formula & case & functional & remark & log10 of the high-pressure-limit rate constant (cm³ molecule⁻¹ s⁻¹) at 100 °C & log10 of the high-pressure-limit rate constant (cm³ molecule⁻¹ s⁻¹) at 200 °C & log10 of the high-pressure-limit rate constant (cm³ molecule⁻¹ s⁻¹) at 300 °C & log10 of the high-pressure-limit rate constant (cm³ molecule⁻¹ s⁻¹) at 400 °C \\
\hline
the gas-phase insertion SnCl4 + SiCl2 → Sn(SiCl3)Cl3 & - & transition-state theory with Eckart tunneling on PW6B95-D3(BJ)//ωB97X-D3(BJ) & the same calculation in ωB97M-V missed its lab check on rates; overstated, as the saddle lies below the reactants; may be far slower at low pressure & -13.5 & -13.7 & -13.9 & -14.0 \\
the gas-phase abstraction MoF5 + H → MoF4 + HF & - & transition-state theory with Eckart tunneling on PBE0-D3(BJ)//ωB97X-D3(BJ) & not checked against measurements & -15.6 & -14.6 & -14.0 & -13.5 \\
gas-phase ligand exchange Ir(acac)(cod) + SiH2Cl2 → Ir(cod)Cl + SiH2ClOC(CH3)(CHC(CH3)(O)) & acac: acetylacetonate, cod: 1,5-cyclooctadiene & transition-state theory with Eckart tunneling on PW6B95-D3(BJ)//ωB97X-D3(BJ) & not checked against measurements & -24.6 & -22.7 & -21.5 & -20.6 \\
the gas-phase protolysis Si(CH3)3(N(CH3)2) + N2H4 → Si(CH3)3(NHNH2) + HN(CH3)2 & - & transition-state theory with Eckart tunneling on r2SCAN-D4//ωB97X-D3(BJ) & the same calculation in ωB97M-V missed its lab check on rates & -31.4 & -28.1 & -25.8 & -24.1 \\
the gas-phase reaction Mo(CO)5 + Si(OH)(OSiH3)3 → MoH(OSi(OSiH3)3)(CO)5 & second reactant: a molecular model of a lone silanol; surface modeled: silica & transition-state theory with Eckart tunneling on PW6B95-D3(BJ)//ωB97X-D3(BJ) & not checked against measurements & -26.0 & -24.1 & -22.8 & -21.8 \\
gas-phase reaction Si(CH3)2(N(CH3)2)2 + SiH3OH → Si(CH3)2(OSiH3)(N(CH3)2) + HN(CH3)2 & second reactant: a molecular model of a lone silanol, in its smallest model; surface modeled: silica & transition-state theory with Eckart tunneling on PW6B95-D3(BJ)//ωB97X-D3(BJ) & not checked against measurements; part of the path wasn't followed, so the barrier may be higher & -22.3 & -20.9 & -20.0 & -19.4 \\
gas-phase conversion of WF6 to W(SiH3)F5 via silylation by Si2H6 with release of SiH3F & - & transition-state theory with Eckart tunneling on r2SCAN-D4//ωB97X-D3(BJ) & not checked against measurements & -41.4 & -35.7 & -31.9 & -29.3 \\
homogeneous gas reaction in which WOCl4 and Al(CH3)3 swap ligands to yield WO(CH3)Cl3 and Al(CH3)2Cl & - & transition-state theory with Eckart tunneling on PW6B95-D3(BJ)//ωB97X-D3(BJ) & not checked against measurements; overstated, as the saddle lies below the reactants & -11.1 & -12.0 & -12.5 & -12.8 \\
addition reaction MoO2F2 + Si2H6 → MoO(SiH3O)(SiH3)F2 in the gas phase & - & transition-state theory with Eckart tunneling on PW6B95-D3(BJ)//ωB97X-D3(BJ) & not checked against measurements; may be far slower at low pressure & -29.3 & -26.2 & -24.2 & -22.7 \\
the gas-phase protolysis ZrF4 + HCl → ZrClF3 + HF & - & transition-state theory with Eckart tunneling on PBE0-D3(BJ)//ωB97X-D3(BJ) & the same calculation in ωB97M-V missed its lab check on rates & -14.2 & -13.8 & -13.6 & -13.4 \\
gas-phase abstraction Pt(CH3)2(cod) + CH3 → Pt(CH2)(CH3)(cod) + CH4 & cod: 1,5-cyclooctadiene & transition-state theory with Eckart tunneling on r2SCAN-D4//ωB97X-D3(BJ) & not checked against measurements & -16.4 & -15.8 & -15.4 & -15.0 \\
oxidative addition reaction IrCl3 + HCl → IrHCl4 in the gas phase & - & transition-state theory with Eckart tunneling on PBE0-D3(BJ)//ωB97X-D3(BJ) & the same calculation in ωB97M-V missed its lab check on rates; may be far slower at low pressure; strong spin-orbit coupling is left out & -11.9 & -12.2 & -12.3 & -12.4 \\
the gas-phase reaction Si(CH3)2(N(CH3)2)2 + SiF(OSiH3)3 → SiF(CH3)2(N(CH3)2) + Si(OSiH3)3(N(CH3)2) & second reactant: a molecular model of a fluoride; surface modeled: silica & transition-state theory with Eckart tunneling on PBE0-D3(BJ)//ωB97X-D3(BJ) & not checked against measurements & -28.6 & -26.3 & -24.8 & -23.7 \\
gas-phase proton-transfer reaction Zn(C2H5)2 + HCl → Zn(C2H5)Cl + C2H6 & - & transition-state theory with Eckart tunneling on r2SCAN-D4//ωB97X-D3(BJ) & the same calculation in ωB97M-V missed its lab check on rates & -13.6 & -13.5 & -13.4 & -13.3 \\
the gas-phase reaction CH3CH2OH + Si(OH)3(Si(OH)3) → SiH(OH)3 + Si(OH)3(OCH2CH3) & second reactant: a molecular model of an oxygen vacancy, which is an Si-Si bond; surface modeled: silica & transition-state theory with Eckart tunneling on ωB97M-V//ωB97X-D3(BJ) & not checked against measurements & -29.0 & -26.3 & -24.5 & -23.2 \\
the gas-phase reaction WCl5 + Si(OOH)(OSiH3)3 → W(OOSi(OSiH3)3)Cl4 + HCl & second reactant: a molecular model of a hydroperoxide; surface modeled: silica & transition-state theory with Eckart tunneling on r2SCAN-D4//ωB97X-D3(BJ) & not checked against measurements; strong spin-orbit coupling is left out & -15.1 & -15.4 & -15.5 & -15.6 \\
gas-phase reaction Si(CH3)3(N(CH3)2) + Si(OH)(CH3)(OSiH3)2 → Si(CH3)(OSiH3)2(OSi(CH3)3) + HN(CH3)2 & second reactant: a molecular model of a silanol beside a methyl; surface modeled: a low-k organosilicate & transition-state theory with Eckart tunneling on r2SCAN-D4//ωB97X-D3(BJ) & not checked against measurements; part of the path wasn't followed, so the barrier may be higher & -21.7 & -20.9 & -20.3 & -19.9 \\
gas-phase oxygen transfer Ru(chd)(CO)2 + N2O → RuO(chd)(CO)2 + N2 & chd: 1,3-cyclohexadiene & transition-state theory with Eckart tunneling on PW6B95-D3(BJ)//ωB97X-D3(BJ) & the same calculation in ωB97M-V missed its lab check on rates; a lower saddle may exist & -31.0 & -27.3 & -24.8 & -23.1 \\
gas-phase reaction HF + Si(NH2)3 → H + SiF(NH2)3 & second reactant: a molecular model of a K centre, which is a threefold Si with an unpaired electron; surface modeled: silicon nitride & transition-state theory with Eckart tunneling on CCSD(T)//ωB97X-D3(BJ) & not checked against measurements & -20.9 & -19.3 & -18.2 & -17.4 \\
addition reaction WO2Cl2 + BH3 → WH(O)(BH2O)Cl2 in the gas phase & - & transition-state theory with Eckart tunneling on PBE0-D3(BJ)//ωB97X-D3(BJ) & not checked against measurements; in ωB97M-V at 300 °C it's limited by collisions, so only an upper bound; overstated, as the saddle lies below the reactants; may be far slower at low pressure & -9.2 & -9.2 & -9.1 & -9.1 \\
the gas-phase reaction Hf(CH3O)3Cp + SiH3OH → Hf(OSiH3)(CH3O)3 + CpH & second reactant: a molecular model of a lone silanol, in its smallest model; surface modeled: silica & transition-state theory with Eckart tunneling on PW6B95-D3(BJ)//ωB97X-D3(BJ) & not checked against measurements & -22.2 & -20.8 & -19.9 & -19.2 \\
the gas-phase addition RuO4 + NH3 → RuO2(NH2O)(OH) & - & transition-state theory with Eckart tunneling on r2SCAN-D4//ωB97X-D3(BJ) & not checked against measurements; part of the path wasn't followed, so the barrier may be higher; may be far slower at low pressure & -24.6 & -22.1 & -20.4 & -19.2 \\
homogeneous gas reaction in which PtCl2(CO)2 and SiH(CH3)3 swap ligands to yield PtHCl(CO)2 and SiCl(CH3)3 & - & transition-state theory with Eckart tunneling on ωB97M-V//ωB97X-D3(BJ) & not checked against measurements; a far lower saddle may exist & -26.6 & -24.1 & -22.4 & -21.3 \\
the gas-phase protolysis SiH2I2 + CH3OH → SiH2IOCH3 + HI & - & transition-state theory with Eckart tunneling on r2SCAN-D4//ωB97X-D3(BJ) & the same calculation in ωB97M-V missed its lab check on rates; a lower saddle may exist & -20.8 & -19.5 & -18.6 & -17.9 \\
gas-phase conversion of NbCl5 to Nb(SiH3)Cl4 via silylation by SiH4 with release of HCl & - & transition-state theory with Eckart tunneling on r2SCAN-D4//ωB97X-D3(BJ) & not checked against measurements & -29.6 & -26.0 & -23.6 & -21.9 \\
the gas-phase addition MoO2Br2 + H2 → MoH(O)(OH)Br2 & - & transition-state theory with Eckart tunneling on PW6B95-D3(BJ)//ωB97X-D3(BJ) & not checked against measurements; may be far slower at low pressure & -35.4 & -30.8 & -27.6 & -25.2 \\
gas-phase abstraction Pt(MeCp)(CH3)3 + H → Pt(MeCp)(CH2)(CH3)2 + H2 & - & transition-state theory with Eckart tunneling on ωB97M-V//ωB97X-D3(BJ) & not checked against measurements & -15.1 & -14.3 & -13.7 & -13.3 \\
gas-phase reaction Hf(CH3)2Cp2 + Si(OH)(NH2)3 → Hf(OSi(NH2)3)(CH3)Cp2 + CH4 & second reactant: a molecular model of a silanol on nitride; surface modeled: silicon nitride & transition-state theory with Eckart tunneling on PBE0-D3(BJ)//ωB97X-D3(BJ) & not checked against measurements & -18.6 & -18.4 & -18.3 & -18.2 \\
the gas-phase reaction HfCl4 + Si(OSiH3)3 → HfCl3 + SiCl(OSiH3)3 & second reactant: a molecular model of an E′ centre, which is a threefold Si with an unpaired electron; surface modeled: silica & transition-state theory with Eckart tunneling on PW6B95-D3(BJ)//ωB97X-D3(BJ) & not checked against measurements; another of the model's groups binds in the highest saddle, which may lie too low; overstated, as the saddle lies below the reactants; strong spin-orbit coupling is left out & -12.8 & -13.5 & -14.0 & -14.2 \\
gas-phase reaction MoCl5 + Si(OH)2(OSiH3)2 → Mo(OSi(OH)(OSiH3)2)Cl4 + HCl & second reactant: a molecular model of a geminal silanol; surface modeled: silica & transition-state theory with Eckart tunneling on ωB97M-V//ωB97X-D3(BJ) & not checked against measurements & -16.8 & -16.8 & -16.8 & -16.8 \\
gas-phase ligand exchange Cu(iPr-amd) + Al(CH3)2Cl → CuCl + Al(iPr-amd)(CH3)2 & iPr-amd: N,N'-diisopropylacetamidinate & transition-state theory with Eckart tunneling on PBE0-D3(BJ)//ωB97X-D3(BJ) & not checked against measurements; in ωB97M-V at 300 °C it's limited by collisions, so only an upper bound; overstated, as the saddle lies below the reactants; the pair may be trapped as a complex & -9.6 & -9.5 & -9.5 & -9.4 \\
homogeneous gas reaction in which RhCl(PF3)2 and Al(CH3)3 swap ligands to yield Rh(CH3)(PF3)2 and Al(CH3)2Cl & - & transition-state theory with Eckart tunneling on ωB97M-V//ωB97X-D3(BJ) & not checked against measurements; in ωB97M-V at 300 °C it's limited by collisions, so only an upper bound; overstated, as the saddle lies below the reactants; the pair may be trapped as a complex & -9.5 & -9.5 & -9.4 & -9.4 \\